Calculated properties

When tetragonal Cd₂SeTe (P4/nmm, No. 129) is calculated with PET-MAD-S 1.6 (machine-learned potential), the V/N is 25.8 Å³ per atom.

We ran r²SCAN on monoclinic Mg₆Si₂SO (C2/m, No. 12) and found that its E_f is -0.79 eV atom⁻¹.

When tetragonal calcium cadmium copper oxide (Ca₄Cd₃CuO₈) (I4/mmm, No. 139) is calculated with r²SCAN, the ρ_calc is 5.212 g cm⁻³, the ⟨d_NN⟩ is 2.170 Å, the unit-cell parameter a is 8.352 Å, the lattice constant c is 6.295 Å, the average distance from Cu to its 4 nearest neighbors is 1.954 Å and the average distance from Cd to its 4 nearest neighbors is 2.133 Å.

When Pb3Hg3SeTe5 (Cm) is calculated with r²SCAN, the E_f is -0.26 eV atom⁻¹.

When an atomically thin sheet of MoSSe is calculated with HSE06 (remark: doubtful), the EA is 4.43 eV.

When BeZn3S4 (P-43m) is calculated with r²SCAN, the E_f is -1.05 eV atom⁻¹.

When a neutral Se vacancy (site 5 of 9) in triclinic Ta₂Sn₃SSe₉ (P1, No. 1) (30-atom cell) is calculated with rVV10, the density of states N(E) averaged over approximately E_F ± 0.4 eV is 0.281 states/eV per atom.

We ran HSE06 on a Cl substitutional on S (site 2 of 3) in orthorhombic Mg₂Cd₃S₃Se₂ (Imm2, No. 44) (1 in 9) and found that its calculated largest eigenvalue gap in the neighborhood of the Fermi level is 1.925 eV and its calculated energy gap between occupied and unoccupied states is 0.000 eV.